DFT-HSE06 predicts that Ag1 F8 Hg2 Sr1 (space group I-4m2, no. 119) has a computed band gap of 1.67 eV.
r2SCAN+rVV10 shifted to the HSE06 gap predicts that Pb2 Rb2 S4 Sr1 (space group C2/m, no. 12) has a refractive index at long wavelengths of 2.37, an electronic permittivity of 5.60, a refractive index at 589 nm of 2.64, a birefringence at long wavelengths of 0.173, a birefringence at 589 nm of 0.307 and an onset of direct absorption at 1 per μm of 2.07 eV.